Calculated properties

At the HSE06 on r2SCAN geometries level, an O atom (neighbours Ga at 1.89 Å (which has 3 O), Zn at 2.03 Å (4 O), Ga at 2.10 Å (5 O), In at 2.28 Å (6 O); 2.68 Å from the defect) at an O vacancy (charge +1; the missing O was bonded to 1 In, 1 Ga and 2 Zn; nearest metals Ga at 1.7 Å, In at 2.4 Å, Zn at 2.4 Å, Zn at 2.9 Å and Zn at 3.4 Å) in melt-quenched amorphous InGaZnO4 (quench rate 270 K/ps) (remark: not checked against measurements; a learned potential made the glass; the structure isn't a minimum in HSE06; this form is never the stable one in HSE06) shows a ¹⁷O isotropic hyperfine coupling constant of -44.5 MHz, a ¹⁷O hyperfine principal value (smallest in magnitude) of -34.9 MHz, an oxygen-17 principal hyperfine parameter A of intermediate magnitude of -35.3 MHz and a principal value of A(¹⁷O) with the largest magnitude of -63.4 MHz.